Au2AgZn (Cmmm, No. 65); r2SCAN; E_f: -0.12 eV/atom
TiNbNi8Ga2 (P-1, No. 2); BEEF-vdW; E_f: -0.32 eV/atom
yttrium selenide fluoride (P6_3mc, No. 186); SevenNet-0 (machine-learned potential); E_f: -2.79 eV/atom
Ga4P2AsSb (P3m1, No. 156); PBEsol; E_f: -0.25 eV/atom